When TiSn4O10 in P-1, triclinic is calculated with r2SCAN, the bulk modulus is 212 GPa. When Hf2CAs (20-21) in P63/mmc, hexagonal is calculated with r2SCAN, the surface energy is 1.81 J/m2. We ran r2SCAN on ScCuIn2 in I4/mmm, tetragonal and found that its volume is 19.4 Å³/atom. When TiAs4O12 in Pbcn, orthorhombic is calculated with r2SCAN, the volume is 15.9 Å³/atom. We ran r²SCAN+rVV10 on HfWO4 in Cmmm, orthorhombic and found that its energy of formation is -2.80 eV/atom. When K2NiP2 in Cmcm, orthorhombic is calculated with r²SCANh, the calculated band gap is 1.49 eV. When YRh2Si2 (105) in I4/mmm, tetragonal is calculated with r2SCAN, the work function is 3.92 eV. When Mg3ZnSe4 in P-43m is calculated with r2SCAN, the volume is 25.4 Å³/atom.